Sc$_5$PBi$_2$As$_2$ [Imm2]
functional: DFT (r2SCAN)
ΔH$_f$: -1.2 eV per atom

CuNi$_2$Ru [P4/mmm]
functional: BEEF-vdW
remark: doubtful: it includes the strain energy of another functional's geometry
ΔH$_f$: 0.1 eV per atom

NiPdPt$_2$Co$_2$ [P4mm]
functional: MS1
remark: doubtful: it includes the strain energy of another functional's geometry
ΔH$_f$: -0.2 eV per atom

PtV$_2$Mn$_3$C$_2$ [Cm]
functional: r2SCAN+rVV10
remark: doubtful
ΔH$_f$: -0.3 eV per atom